Simulation summary

CuAl (No. 12), $\mathrm{V_{Cu}}$–$\mathrm{F_{i}}$, vacancy on the 4i Cu site whose nearest neighbor is Al at 2.38 Å, cell with β = 125°
functional: RPBE
remark: not checked against measurements; a lower pair with a displaced host atom isn't counted
relative formation energy of F (most stable site = 0) under extreme Cu-rich conditions, at which a native defect forms at no energy cost: 0.00 eV
relative formation energy of F (most stable site = 0) under extreme Al-rich conditions, at which a native defect forms at no energy cost: 0.00 eV
E$_f$ − E$_f$,min for F sites at mid-range chemical potentials: 0.00 eV